{"formula": "amorphous InGaZnO4", "case": "O atom (bonded to 2 In, 1 Ga and 1 Zn; 3.68 Å from the defect) at an O vacancy (charge +2; the missing O was bonded to 1 Ga and 3 Zn; nearest metals Zn at 2.1 Å, Zn at 2.1 Å, Ga at 2.1 Å, Zn at 2.3 Å and Ga at 3.1 Å)", "xc": "DFT-r2SCAN", "remark": "not checked against measurements; a learned potential made the glass; without the cell's charged background, about 0.2 eV higher per unit of positive charge; with the core hole its sign may differ", "initial-state O 1s binding-energy shift (relative to its element's mean in the defect-free film) [eV]": 0.97, "initial-state O 1s binding-energy shift (relative to the same atom without the defect) [eV]": 0.29}